WTeSe (C2/m) / PET-MAD-S 1.6+D3(BJ) (machine-learned potential) / volume 23.2 Å³ per atom
ordered W0.6Mo0.4Si2 (Fmmm), (001) surface, 11.3 Å thick film / r²SCAN+rVV10 / work function 4.22 eV
alpha-GeSe (Pnma) / HSE06 hybrid DFT / theoretical band gap 1.16 eV [lab value: band gap 1.1 eV (orthorhombic distorted rocksalt)]
hexagonal GeSb4Te7 (P-3m1), Pb substituting for Sb (site 2 of 2), 1 in 16 / rVV10 / substitution energy -0.31 eV
B4N3As (Pmm2), Ge_B defect (next to 4 N), dopant: Ge, 12.5% / DFT-LDA / density of states within about 0.4 eV of the Fermi level 0.138 states/eV per atom
Ti3NbAl2C2 (P3m1), V_Al[0] defect (next to 6 Al, 3 Nb and 3 Ti), supercell of 32 atoms / r2SCAN meta-GGA / density of states within about 0.4 eV of the Fermi level 0.437 states/eV per atom
HfZrW3Ti3Si8 (Pmm2) / PET-MAD-S 1.6 (machine-learned potential) (remark: doubtful: it relaxed to a cell whose proportions differ from the given one's by over 8%) / volume 15.6 Å³ per atom
HfWO5 (Pmc21) / DFT (PBEsol) / formation energy -2.49 eV per atom